Formula; Symmetry; System; Method; Remark; Result
tetragonal Mn2FeGe; P4/mmm, #123; -; MACE-MPA-0 (machine-learned potential); -; "elastic stiffness constant C44 113.4 GPa; νH 0.268; polycrystalline P-wave velocity 5.082 km/s; transverse elastic wave velocity in the polycrystal 2.862 km/s; θD from elastic constants 411.6 K"
orthorhombic Ba2MnSe4; Fmmm, #69; uniaxial strain ε = -2% along [100]; DFT-PBEsol; not the ground state; volume per atom 26.5 Å³ per atom
triclinic C4H4Cl2; P-1, #2; under 3 GPa; PBEsol+D3; -; me* 0.96 m₀
monoclinic TiNbAl6; C2/m, #12; -; DFT-r2SCAN; -; formation energy -0.46 eV/atom